Ti (P63/mmc), substitutional Au solute on the Ti site at the (0001) deformation fault (I2) by r2SCAN meta-GGA (remark: this method probably overstates the magnetism) => nearest-neighbour distance of Au at the site closest to the fault plane 2.902 Å, dNN(Au) far from the fault 2.873 Å, ΔV_rel at a site remote from the fault plane -1.8 Å3